Computed values

* WSe2/HfS2 vdW heterojunction: r2SCAN+rVV10 with HSE06 band edges conduction-band offset (WSe2 minus HfS2) 1.32 eV
* PtSeS on Mo0.25W0.75Te2: r2SCAN+rVV10 with HSE06 band edges conduction-band offset (PtSeS minus Mo0.25W0.75Te2) -0.847 eV
* MoSe2/MoTe2 vdW heterojunction: r2SCAN+rVV10 with HSE06 band edges conduction-band offset (MoSe2 minus MoTe2) -0.0442 eV
* PtSeS/ZrSSe vdW heterojunction: r2SCAN+rVV10 with HSE06 band edges conduction-band offset (PtSeS minus ZrSSe) 0.347 eV